Calculated properties

## unsupported monoclinic θ-Al2O3(-201) film (C2/m, 6 cation layers), 2×1 slab with H2O adsorbed on both sides, 4 per 41 Å² on each, indexed to a 11.8 × 2.9 × 5.6 Å cell
r2SCAN+rVV10 results
remark: not checked against measurements
surface excess stress parallel to the cell edge of length 5.81 Å (positive values indicate tension): 0.31 N/m
surface stress τ transverse to the 5.81 Å unit-cell edge (τ > 0 tensile): 0.44 N/m
absolute shear surface stress along the 5.81 Å lattice vector: 0.02 N/m